Simulation summary

1. As₂BiH₃Sr₃Zn₃ (R3, No. 146): r²SCAN+SOC calculated band gap 1.25 eV
2. Ga₃PtSi₂Y₃ (P-62m, No. 189): optB88-vdW volume 19.5 Å³/atom